r²SCAN+rVV10 run on amorphous Si3N4 with areal densities of 4.3 × 10¹⁴ NH2/cm² and 4.3 × 10¹⁴ NH/cm², surface N atom (bonded to 2 H and Si, and to In of the adsorbate; 0.9 Å below the adsorbate-free surface's top heavy atom) beside intact adsorbed InMe3, θ = 0.86 nm⁻² (remark: one small patch, and a learned potential made the glass; the surface is metastable, as it has a lower form; at best metastable, as a reacted form is lower) finished: N-H bond distance = 1.02 Å, N-Si bond distance = 1.79 Å, surface–adsorbate N–In bond length = 2.38 Å